Calculated properties

Task: estimate the rev-vdW-DF2 result for SiH3Cl on the Ni/Si-terminated (111) surface of NiSi at an initial Cl coverage of 6.9 atoms nm⁻² (1.16 nm² cell).
Answer: Si-H bond length within the adsorbate 1.49 Å and Si-Cl bond length within the adsorbate 2.07 Å

Q: What does rev-vdW-DF2 give for SiH4 adsorbed on the Si-terminated (10-12) face of NbSi2 after preadsorption of 7.8 CH3O species per nm² (1.53 nm² cell) (remark: the surface itself rearranges; an adsorbed state may be short-lived; it may split as it lands)?
A: The Si-H bond length within the adsorbate is 1.49 Å.